First-principles data

Compound; Space group; Method; d_min(Os–first shell) [Å]; Maximum first-shell bond length around osmium [Å]
OsHBr6; C2/m; r²SCAN+D3(BJ); 2.436; 2.525